DFT results

zirconium titanium carbide (Zr$_{2}$TiC$_{3}$) [I4/mmm], neutral interstitial hydrogen, 30-atom supercell, referenced to the pure elements
functional: r2SCAN+SOC
remark: doubtful: it includes the strain energy of another functional's geometry
E$_{f}$: 0.5 eV

zinc blende ZnPo, neutral polonium-on-zinc antisite, 32-atom simulation cell, Po-rich chemical potentials
functional: DFT-HSE06
remark: doubtful: it includes the strain energy of another functional's geometry
E$_{f}$: 2.6 eV

NbPd4 [I4/m], neutral Pd vacancy, 40-atom cell, Nb-rich
functional: MACE-MPA-0 (machine-learned potential)
E$_{f}$: 1.3 eV

H$_{2}$Ti$_{6}$O$_{13}$ [C2/m], neutral missing titanium atom (site 3 of 3), 42-atom supercell, referenced to the pure elements
functional: DFT (LDA)
remark: doubtful: it includes the strain energy of another functional's geometry
E$_{f}$: 13.9 eV

hafnium zirconium tantalum nitride (Hf$_{3}$Zr$_{2}$TaN$_{6}$) [P3m1], neutral missing hafnium atom (site 3 of 3), 48-atom supercell, referenced to the pure elements
functional: DFT-HSE06
remark: doubtful: it includes the strain energy of another functional's geometry
E$_{f}$: 2.5 eV

AlB$_{3}$P$_{4}$ [R3m], neutral boron-on-phosphorus antisite (site 3 of 4), 32-atom supercell, referenced to the pure elements
functional: DFT-r2SCAN
E$_{f}$: 1.0 eV

Hg$_{2}$Cd$_{2}$STe$_{3}$ [P3m1], neutral missing mercury atom (next to 3 S and 1 Te), 32-atom supercell, referenced to the pure elements
functional: vdW-DF3-opt1
remark: doubtful: it includes the strain energy of another functional's geometry
E$_{f}$: 1.4 eV

Ca4ZnSn2 [R-3m], neutral H interstitial, 28-atom cell, from the pure elements
functional: r2SCAN+rVV10
E$_{f}$: 0.3 eV

MgTi3C [Pm-3m], neutral C vacancy, 40-atom cell, from the pure elements
functional: DFT-HSE06
remark: doubtful: it includes the strain energy of another functional's geometry
E$_{f}$: 3.5 eV

NbRhCoGa intermetallic [I$\bar{4}$m2], neutral cobalt-on-niobium antisite, 32-atom supercell, referenced to the pure elements
functional: MACE-MPA-0 (machine-learned potential)
E$_{f}$: 1.1 eV

NaZnSO4F [C2/c], neutral S vacancy, 32-atom cell, from the pure elements
functional: r2SCAN+D4
E$_{f}$: 14.3 eV

beta-RbCO$_{2}$, neutral interstitial helium, 32-atom supercell, referenced to the pure elements
functional: DFT-HSE06
E$_{f}$: 0.5 eV

barium platinum tin germanide (BaPtSnGe$_{2}$) [I4mm], neutral germanium-on-platinum antisite, 25-atom supercell, referenced to the pure elements
functional: DFT-PBEsol
E$_{f}$: 1.8 eV

Cd$_{5}$PbS$_{3}$Te$_{3}$ [Cm], neutral missing tellurium atom (next to 2 Cd and 2 Pb), 36-atom supercell, referenced to the pure elements
functional: DFT (LDA)
remark: doubtful: it includes the strain energy of another functional's geometry
E$_{f}$: 1.7 eV

Al$_{7}$As$_{3}$Sb$_{4}$ [R3m], neutral missing antimony atom (site 3 of 4), 42-atom supercell, referenced to the pure elements
functional: DFT-r2SCAN
E$_{f}$: 3.5 eV

Sc5SbTe4 [I4/m], neutral C interstitial, 30-atom cell, from the pure elements
functional: DFT-HSE06
remark: doubtful: it includes the strain energy of another functional's geometry
E$_{f}$: 1.4 eV